Q: What does DFT (PBEsol) give for diffusion of the Ni vacancy along the (111) twin boundary in MnP-type NiSi (remark: not checked against measurements)?
A: The migration barrier (along [1-10]) is 1.81 eV, the migration barrier (in the plane, perpendicular to [1-10]) is 1.81 eV, the migration barrier in the easiest direction minus the bulk's is -0.21 eV and the migration barrier in the easiest direction minus the bulk's, plus the segregation energy is -0.57 eV.

Task: estimate the HSE06 on r²SCAN geometries result for an O atom (bonded to 4 In; 3.22 Å from the defect) at an O vacancy (charge 0; the missing O was bonded to 3 In; nearest metals In at 1.5 Å, In at 1.8 Å, In at 3.0 Å, In at 3.6 Å and In at 3.7 Å) in amorphous In2O3 (remark: such values missed their lab check; a learned potential made the glass).
Answer: quadrupole coupling C_Q of ¹⁷O -1.94 MHz

Task: estimate the ωB97M-V/SMD//B3LYP-D4 result for the second transition state in the aqueous cleavage of the Si-C bond of SiF3-CH(SiH3)2 (a cluster model of SiC or SiCO) by F⁻ (3 further explicit waters, etchant at 1 mol/L, associative path; at this point: Si-C breaks and H transfer).
Answer: Si-C Wiberg bond order (bond to the leaving group) 0.22, intrinsic atomic orbital charge on the central Si 2.00 e and intrinsic atomic orbital charge on the leaving C -1.32 e

Q: What does hybrid DFT (HSE06) give for a hafnium–oxygen divacancy (Vac_Hf–Vac_O) in monoclinic HfO2 (charge -3, spin 1/2, on the O site with 3 Hf at a mean 2.08 Å, about C1 symmetry, nucleus: O with 4 Hf at 2.12 to 2.26 Å, 4.88 Å from the atom with the most spin) (remark: the sign means little, as η is near 1)?
A: The quadrupole coupling eQVzz/h of ¹⁷O is -0.81 MHz and the field-gradient asymmetry η is 0.94.

In experiments on TiSi2 (Fddd), the work function is 4.1 eV.
Task: estimate the RPBE//rev-vdW-DF2 result for the TiSi2 (111) surface (Fddd) (outer planes as cut: Si/Ti/Ti/Si at depths of 0.0/0.3/1.3/1.6 Å, axes: 4.8 × 8.3 × 8.5 Å) (remark: not checked against measurements).
Answer: work function 3.95 eV

Q: What does hybrid DFT (HSE06) give for amorphous indium zinc oxide (1:5 In:Zn) with one O replaced by N (at an O site originally bonded to Zn at 1.94 Å, Zn at 1.96 Å, Zn at 1.96 Å, Zn at 2.03 Å, Fermi level at the conduction band minimum, against ½N2 and ½O2) (remark: a learned potential made the glass; not checked against measurements, and a related check on crystals missed; one site in one model)?
A: The formation energy (charge +1) is 5.71 eV and the formation energy (charge -1) is 4.11 eV.

Task: estimate the LC-ωPBE-D3(BJ)/SMD//B3LYP-D4 result for the aqueous cleavage of the Si-O bond of Si(OH)3-OSi(OSiH3)3 (a cluster model of SiO2) by HF (3 further explicit waters, etchant at 1 mol/L, associative path) (remark: this method missed its lab check; in ωB97M-V/SMD it lies below a neighboring minimum, so is no barrier from that side).
Answer: Gibbs energy of the second transition state relative to the separated reactants (H transfer, 25 °C) 24.5 kJ/mol

Task: estimate the RPBE//r²SCAN+rVV10 result for the etch step Cl2(g) → Cl (on 1 O) + Cl (on 1 Zn) (Cl2 breaking its Cl-Cl bond) on bare a-InGaZnO4 (1.16 nm² cell) (remark: not checked against measurements; one patch of a glass that a learned potential made).
Answer: adsorption energy before reaction (negative if bound) 0.05 eV and reaction energy (from the separated reactants to the product) -0.36 eV

Q: What does rev-vdW-DF2//r²SCAN+rVV10 give for HNMe2 adsorbed on amorphous Si3N4 with 4.3 NH2 and 4.3 NH per nm² (coverage 0.86 per nm², intact) (remark: not checked against measurements; one small patch, and a learned potential made the glass; the surface is metastable, as it has a lower form)?
A: The adsorption energy (negative if bound) is -0.73 eV.

Task: estimate the r²SCAN+rVV10 result for the reaction PH3 → PH2* + H* on bare Si(100), with buckled dimers (p(2×2)) (1.18 nm² cell) (remark: this method missed its lab check on barriers; a lower path may exist).
Answer: activation barrier (from the adsorbed state) 0.42 eV and transition-state energy (relative to the separated reactants) -0.87 eV

Task: estimate the hybrid DFT (HSE06) result for F on O's site in amorphous In-Ga-Zn oxide (In:Ga:Zn = 1:4:1) (remark: a learned potential made the glass; not checked against measurements; some of its traps are shallow in r2SCAN, and may ionise in a larger cell).
Answer: standard deviation over sites of the transition level (+1/-1) 0.22 eV

Q: What does rev-vdW-DF2 give for an ordered monolayer of the amine C18H39N (R-NH2 → RNH2*, R = octadecyl) on bare Cu(100) (4.51 molecules per nm², 2 per cell) (remark: not checked against measurements)?
A: The reaction energy per molecule (from the uncoated surface and the gas, negative if favourable) is -2.11 eV, the reaction energy per area (from the uncoated surface and the gas, negative if favourable) is -9.5 eV/nm² and the work function of the uncoated surface is 4.81 eV.

Q: What does r²SCAN+rVV10 give for monoclinic (P21/c) Hf0.5Zr0.5O2 with Y on 3.12% and Ga on 3.12% of cation sites and compensating vacancies on 1.56% of O sites (stress-free, one quasi-random Hf15Zr15YGaO63 cell) (remark: not checked against measurements)?
A: The energy relative to the polar Pca21 phase is -32.1 meV per formula unit.

Task: estimate the r²SCAN+rVV10 result for a free-standing (011) film of 8 cation layers cut from polar orthorhombic (Pca21) Hf0.5Zr0.5O2 (polar axis c, Hf and Zr in alternate planes, at -1.5% biaxial strain, with 1 × (OH⁻ added on the positive face and H⁺ added on the negative face) per 36 Å² cell) (remark: not checked against measurements).
Answer: mean bond length in cation layer 7 (counted from the polarization's positive face) 2.135 Å and mean bond length in cation layer 8 (counted from the polarization's positive face) 2.082 Å

Task: estimate the r²SCAN+rVV10 result for WZ AlN(0001) between Mo-terminated MoN(0001) plates with no voltage across them (8 cation planes thick, NiAs-type MoN strained to fit the film, abrupt single-domain model, at the interface that the polarization points away from) (remark: not checked against measurements).
Answer: areal density of contacts from the film's N to the electrode's Mo 20.6 per nm², shortest length of contacts from the film's N to the electrode's Mo 2.19 Å, mean length of contacts from the film's N to the electrode's Mo 2.35 Å, areal density of contacts from the film's Al to the electrode's Mo 20.6 per nm², shortest length of contacts from the film's Al to the electrode's Mo 2.73 Å and mean length of contacts from the film's Al to the electrode's Mo 2.97 Å

Q: What does r²SCAN + Landauer transport give for the CsCl-type RhAl(110) / Si-terminated fluorite NiSi2(111) junction (listed from the bottom up, strained by up to 1.4%, each crystal's close-packed rows turned from the last one's by 9°) (remark: this method missed its lab check on sharp joins of pure metals; an idealized interface)?
A: The specific resistance is 4.41 fΩ m², the mean electron reflection probability (incident from the lower RhAl) is 62.8 %, the mean electron reflection probability (incident from the upper NiSi2) is 73.0 % and the Landauer conductance per area is 0.1541 ×10¹⁵ S/m².

Task: estimate the DFT (r2SCAN) result for the asymmetric 33.6° grain boundary (-2 -13 5)/(-3 -3 2) (Σ33) in fcc Ir.
Answer: excess volume per area 0.42 Å and shortest Ir-Ir distance 2.40 Å

Task: estimate the DFT (r2SCAN) result for F at an interstitial site in CoSi (P2_13) (under 1 bar each of HF and H2, if no compound forms) (remark: not checked against measurements).
Answer: log10 of the solubility in F atoms per host atom (100 °C) -80.8, log10 of the solubility in F atoms per host atom (400 °C) -46.9 and log10 of the solubility in F atoms per host atom (800 °C) -31.0

Q: What does harmonic transition-state theory on RPBE//rev-vdW-DF2 give for H loss from adsorbed C2H2 to give CHC* and H* on Al/Ni-terminated NiAl(110) with 12.8 atoms/nm² of predeposited Al (0.94 nm² cell) (remark: an adsorbed state may be short-lived; the barrier may be too high, as the path starts above the reactants' lowest state)?
A: The log10 of the backward rate constant in s⁻¹ (300 °C, per site at unit coverages) is 8.2.

Task: estimate the ωB97X-D3(BJ) result for the vapor-phase ligand metathesis of SiHCl3 with SiH2I2 giving SiHCl2I and SiH2ClI.
Answer: reaction entropy at 298 K and 1 bar 16.5 J/(mol K) and zero-point contribution to the reaction enthalpy 0.0 kJ/mol

Q: What does harmonic transition-state theory on RPBE//rev-vdW-DF2 give for the dissociation of Al(N(CH3)2)Cl2* into Al(N(CH3)2)Cl* and Cl* on Al-terminated Al3Ta(110)?
A: The log10 of the forward rate constant in s⁻¹ (200 °C) is 8.4, the log10 of the forward rate constant in s⁻¹ (300 °C) is 9.2, the log10 of the forward rate constant in s⁻¹ (400 °C) is 9.8, the log10 of the backward rate constant in s⁻¹ (300 °C, per site at unit coverages) is 11.7 and the log10 of the reaction probability per collision from the gas (300 °C) is 0.0.

Q: What does DFT (LDA) give for rutile TiO2 ((100) film strained 50% of the way to the lattice of RhO2, space group Pnnm, the ideal rutile cell's axes, single domain at 0 K and fixed strain) (remark: the same calculation in r2SCAN+rVV10 missed its lab check; functionals disagree on whether it's polar; undoped rutile TiO2 comes out much too soft)?
A: The permittivity between fields of ±1 MV/cm (normal to the film) is 244, the polarization induced by 1 MV/cm (normal to the film) is 21.55 μC/cm² and the energy density stored at 1 MV/cm (normal to the film) is 9.06 J/cm³.

Q: What does hybrid DFT (HSE06) give for a vanadium substitutional on Al in B3 AlAs (with the pure elements as reservoirs) (remark: a hybrid suits this metal reservoir poorly; not checked against measurements)?
A: The formation energy with Fermi level in mid gap is 0.64 eV, the most stable charge with Fermi level in mid gap is 0.00 e, the formation energy with Fermi level at valence band top (charge 0) is 0.64 eV and the formation energy with Fermi level at valence band top (charge -1) is 2.29 eV.

Q: What does ωB97M-V//r²SCAN+rVV10 give for the reaction PH2(tBu) → C4H10P* + H* (by P-H scission, with the H going to the surface's O; PH2(tBu) = (tert-butyl)phosphine) on amorphous Al2O3 surface bearing 7.2 OH groups per nm² (1.11 nm² cell) (remark: not checked against measurements; one patch of a glass that a learned potential made; the slab has a lower form)?
A: The reaction energy (from the separated reactants to the adsorbed products) is 0.19 eV.